Computed values

crystal & case & theory & remark & A_iso(⁶⁹Ga) [MHz] & b(⁶⁹Ga) (axial hf term, A∥ = a + 2b) [MHz] \\
\hline
GaN & beryllium incorporated on the gallium sublattice adjacent to beryllium incorporated on the gallium sublattice (Be_Ga–Be_Ga), charge -1, spin 1/2, about Cs symmetry, nucleus: Ga with 4 N at 1.93 to 1.96 Å, 1.94 Å from the atom with the most spin, mean of 2 alike & HSE & the isotropic part lacks core polarization & -108 & 1.49 \\